Experiment gives Mn2P (P-62m) a density of 6.32 g/cm³ (Fe2P type) and a = 6.081, c = 3.46 Å (Fe2P type, Mn-rich limit). With DFT-PBEsol, we obtain for Mn2P (space group P-62m) a mass density of 7.002 g/cm³, a nearest-neighbor distance averaged over all atoms of 2.293 Å, an a-axis length of 6.001 Å, a cell length c of 3.213 Å and a Mn-site bond distance averaged over the first neighbor shell of 2.464 Å.
With DFT-r2SCAN, we obtain for Sr2ZrTiO6 (space group Pmm2) a mass density of 5.124 g/cm³, a nearest-neighbor distance averaged over all atoms of 2.095 Å, an a-axis length of 4.042 Å, a length of lattice vector b of 7.999 Å, a cell length c of 4.112 Å and a ⟨d⟩ from the Zr site to its 6 NNs of 2.061 Å.
As measured, NbCrSi (P-62m) has a density of 6.6 g/cm³ (Fe2P type, direct density measurement) and a = 6.598, c = 3.359 Å (Fe2P type, X-ray diffraction). With DFT-PBEsol, we obtain for NbCrSi (space group P-62m) a mass density of 7.005 g/cm³, a nearest-neighbor distance averaged over all atoms of 2.458 Å, an a-axis length of 6.583 Å, a cell length c of 3.278 Å and a ⟨d⟩ from the Si site to its 9 NNs of 2.521 Å.
Experiment gives WGe2 (I4/mmm) a density of 12.1 g/cm³ (MoSi2 type, X-ray density, Ge-rich limit of homogeneity range, X-ray powder diffraction) and a = 3.32, c = 8.192 Å (MoSi2 type, Ge-rich limit of homogeneity range, quenched from 77 kbar synthesis, X-ray powder diffraction). Calculations on WGe2 (space group I4/mmm) with PBE+D3(BJ) yield a mass density of 12.16 g/cm³, a nearest-neighbor distance averaged over all atoms of 2.682 Å, an a-axis length of 3.309 Å, a cell length c of 8.206 Å and a ⟨d⟩ from the Ge site to its 4 NNs of 2.690 Å.
Calculations on MgPbSe2 (space group R3m) with DFT (LDA) yield a mass density of 5.314 g/cm³, a nearest-neighbor distance averaged over all atoms of 2.626 Å, an a-axis length of 4.205 Å, a cell length c of 23.84 Å and a ⟨d⟩ from the Pb site to its 4 NNs of 2.909 Å.
Calculations on Zn4SSe2Te (space group P3m1) with DFT-PBEsol yield a mass density of 5.242 g/cm³, a nearest-neighbor distance averaged over all atoms of 2.430 Å, an a-axis length of 4.010 Å, a cell length c of 26.35 Å and a ⟨d⟩ from the Zn site to its 4 NNs of 2.463 Å.
With DFT-PBEsol, we obtain for MoHfCN (space group R3m) a mass density of 11.48 g/cm³, a nearest-neighbor distance averaged over all atoms of 2.182 Å, an a-axis length of 3.135 Å, a cell length c of 15.33 Å and a ⟨d⟩ from the Mo site to its 6 NNs of 2.207 Å.
Calculations on Ga2S2Te (space group I4/mmm) with DFT-PBE yield a mass density of 5.452 g/cm³, a nearest-neighbor distance averaged over all atoms of 2.698 Å, an a-axis length of 4.650 Å, a cell length c of 9.328 Å and a ⟨d⟩ from the Ga site to its 5 NNs of 2.554 Å.
With DFT-r2SCAN, we obtain for InGaTe2 (space group I4/mcm) (at 4 GPa, started as P4/ncc) a mass density of 6.707 g/cm³, a nearest-neighbor distance averaged over all atoms of 2.802 Å and a shortest interatomic distance involving Ga of 2.630 Å.
Calculations on VMoS4 (space group P-6m2) with PBE+D3(BJ) yield a mass density of 4.514 g/cm³, a nearest-neighbor distance averaged over all atoms of 2.372 Å, an a-axis length of 3.146 Å, a cell length c of 11.81 Å and a ⟨d⟩ from the V site to its 6 NNs of 2.347 Å.
Calculations on CaCuOTe (space group Pmmm) with DFT-PBE yield a mass density of 4.433 g/cm³, a nearest-neighbor distance averaged over all atoms of 2.396 Å, an a-axis length of 3.985 Å, a length of lattice vector b of 4.450 Å, a cell length c of 5.222 Å and a ⟨d⟩ from the Te site to its 2 NNs of 2.611 Å.
With DFT (LDA), we obtain for Ga3InN4 (space group Pm-3m) a mass density of 7.806 g/cm³, a nearest-neighbor distance averaged over all atoms of 2.162 Å, an a-axis length of 4.324 Å and a ⟨d⟩ from the Ga site to its 6 NNs of 2.162 Å.
When unstrained SrTiO3 (perovskite, Pm-3m) is measured, the density is 5.12 g/cm³ (from unit-cell volume). With DFT-PBE, we obtain for cubic perovskite SrTiO3 (-2.4% biaxial strain parallel to (110)) a mass density of 5.146 g/cm³, a nearest-neighbor distance averaged over all atoms of 2.098 Å, a minimum first-shell distance around Sr of 2.720 Å, a longest Sr–neighbour distance in the first coordination sphere of 2.829 Å and a lattice strain Δd/d_0 of the (110) planes of 1.525 %.
Experiment gives La2PdO4 (I4/mmm) a density of 7.177 g/cm³ (powder, X-ray) and a = 4.055, c = 12.62 Å (powder). With DFT-PBE, we obtain for T′-La2PdO4 (space group I4/mmm) a mass density of 7.095 g/cm³, a nearest-neighbor distance averaged over all atoms of 2.115 Å, an a-axis length of 3.999 Å, a cell length c of 13.12 Å and a ⟨d⟩ from the Pd site to its 4 NNs of 2.000 Å.
With DFT-PBE, we obtain for Cu2CdPbTe4 (space group I-42m) a mass density of 6.187 g/cm³, a nearest-neighbor distance averaged over all atoms of 2.685 Å, an a-axis length of 6.366 Å, a cell length c of 12.68 Å and a ⟨d⟩ from the Pb site to its 4 NNs of 2.965 Å.
Measurements on CdIn2O4 (Fd-3m) find a density of 6.92 g/cm³ (spinel, powder) and a = 9.166 Å (spinel, powder). Calculations on spinel CdIn2O4 (space group Fd-3m) with DFT-r2SCAN yield a mass density of 6.870 g/cm³, a nearest-neighbor distance averaged over all atoms of 2.194 Å, an a-axis length of 9.225 Å and a ⟨d⟩ from the In site to its 6 NNs of 2.191 Å.
As measured, ZrS2 (hexagonal, P-3m1) has a density of 3.82 g/cm³ (theoretical density). With PBE+D3(BJ), we obtain for ZrS2 (space group Pa-3) a mass density of 4.161 g/cm³, a nearest-neighbor distance averaged over all atoms of 2.571 Å, an a-axis length of 6.283 Å and a shortest interatomic distance involving Zr of 2.571 Å.
Calculations on Pb2RuNbO6 (space group P4/mcc) with DFT-PBE yield a mass density of 8.941 g/cm³, a nearest-neighbor distance averaged over all atoms of 2.142 Å, an a-axis length of 5.675 Å and a cell length c of 8.125 Å.
With DFT-PBEsol, we obtain for ZnMnS2 (space group Cm) a mass density of 3.917 g/cm³, a nearest-neighbor distance averaged over all atoms of 2.309 Å, an a-axis length of 6.482 Å, a length of lattice vector b of 3.812 Å, a cell length c of 6.329 Å and a lattice angle β of the conventional cell of 90.68 degrees.
With DFT-PBE, we obtain for A15 V3Pt (space group Pm-3n) (under uniaxial strain of +2% in the [001] direction) a mass density of 10.27 g/cm³, a nearest-neighbor distance averaged over all atoms of 2.472 Å, a minimum first-shell distance around V of 2.376 Å, a longest V–neighbour distance in the first coordination sphere of 2.988 Å and an average strain perpendicular to the loading direction of -0.457 %.
With DFT-PBEsol, we obtain for Mo2CoNi2 (space group I4mm) a mass density of 9.915 g/cm³, a nearest-neighbor distance averaged over all atoms of 2.497 Å, an a-axis length of 2.590 Å and a ⟨d⟩ from the Mo site to its 12 NNs of 2.705 Å.
Calculations on Sc4CN3 (space group Pm-3m) with DFT-PBEsol yield a mass density of 4.243 g/cm³, a nearest-neighbor distance averaged over all atoms of 2.253 Å, an a-axis length of 4.506 Å and a ⟨d⟩ from the Sc site to its 6 NNs of 2.253 Å.
With rev-vdW-DF2, we obtain for WNbSe2Te2 (space group P-6m2) a mass density of 8.130 g/cm³, a nearest-neighbor distance averaged over all atoms of 2.674 Å, an a-axis length of 3.494 Å, a cell length c of 13.33 Å and a ⟨d⟩ from the Nb site to its 6 NNs of 2.616 Å.
As measured, ThO2 (Fm-3m) has a density of 9.86 g/cm³ (theoretical density). Calculations on ThO2 (space group P4_2/mnm) with DFT-r2SCAN yield a mass density of 8.447 g/cm³, a nearest-neighbor distance averaged over all atoms of 2.324 Å, an a-axis length of 5.262 Å, a cell length c of 3.749 Å and a shortest interatomic distance involving Th of 2.324 Å.